Calculations on SmAlO3 [Pnma] with RPBE (remark: 4f levels left out) yield a computed band gap of 4.95 eV.